Simulation summary

Crystal, Space group, Functional, Result
TiSn3, "P42/mnm, #136", DFT (PBEsol), ρ 6.90 g/cm^3; energy relative to competing phases 31 meV/atom; total DOS at the Fermi energy 0.36 per eV per atom
Ag2HgSnSe2S2, "C2, #5", r2SCAN+rVV10, cell volume per atom 26 Å³/atom
MgNi3Cu2, "R3m, #160", r2SCAN meta-GGA, B0 148 GPa
Ba2Pa2O7, "Fd-3m, #227", r2SCANh, theoretical Eg 2.4 eV